Compound; Case; Functional; Remark; Defect charge q stable over the whole In0.5Ga0.5As bandgap [e]
N on As's site with added H near the interface of Al2O3 on As-terminated In0.5Ga0.5As(001); 3.8 Å into the In0.5Ga0.5As from interface 1, the upper As-terminated (001) face of In0.5Ga0.5As against Al2O3; HSE06; "one site in one model; shallow levels aren't counted"; 1